## substitutional Mg at a Si site of the coincidence interface joining Si-terminated CoSi2(111) to two graphene layers, one solute atom in 1.10 nm², cells matched 3:7 at the surfaces, in-plane twist 10.9°, graphene strains 0.1% and 0.1%
r2SCAN+rVV10 results
remark: not checked against measurements; an idealized interface, with no sites tried inside the graphene
free-surface segregation energy from a substitutional site in bulk CoSi2 (negative if bound) (solute on the graphene fracture surface): 1.57 eV